First-principles data

| Crystal | System | Theory | Remark | Result |
|---|---|---|---|---|
| Mg at the (11-21)[1-100] symmetric tilt grain boundary in hcp Ru | occupying Ru lattice sites, 1.19 solutes per nm² | r²SCAN | - | shortest Mg–Ru interatomic distance 2.57 Å; Bader charge of the Mg solute 1.59 e; increase in normal expansion over the pure, solute-free grain boundary 0.01 Å |
| SiH4/NbSi2(10-12) (Si termination, CH3O precoverage 7.8 nm⁻²) | lateral cell area: 1.53 nm² | RPBE//rev-vdW-DF2 | the same calculation in rev-vdW-DF2 missed its lab check on clean surfaces; the surface itself rearranges; an adsorbed state may be short-lived; it may split as it lands; it binds differently on the clean surface | change in adsorbate binding energy from the clean surface (positive = weakened, negative = strengthened) 0.31 eV |